r²SCAN gives K3Na2LiTeO6 (Cc) a longitudinal piezoelectric e constant maximised over direction of 0.73 C/m2, a largest longitudinal piezoelectric modulus d of 8.5 pC/N, a largest piezoelectric shear constant d of 12.3 pC/N, an abs(d_h) of 3.5 pC/N, a highest longitudinal piezoelectric coefficient g of 69.8 mV m/N and a largest effective e_31 of a substrate-clamped film of 0.53 C/m2.
r²SCAN + SOC predicts that Al2CS (P-4m2) (remark: The undoped crystal's own electrons and holes change the coefficient by 10 μV/K or more up to 10¹⁸ per cm³ at 900 K, and the second set's often at heavier doping and lower temperature too. Those values hang on the gap, and on giving electrons and holes the same relaxation time. r2SCAN usually makes a gap too narrow. HSE06 gives these bands a gap of 1.18 eV) has an undoped Seebeck coefficient at 600 K of -358 μV K⁻¹ and an undoped Seebeck coefficient at 900 K of -234 μV K⁻¹.